First-principles data

DFT (LDA) run on WCr3Sb8 (P422, No. 89) finished: net magnetic moment μ = 0.62 μ_B/atom
vdW-DF-cx run on IrMnBr6 (R-3, No. 148) finished: net magnetic moment μ = 0.00 μ_B/atom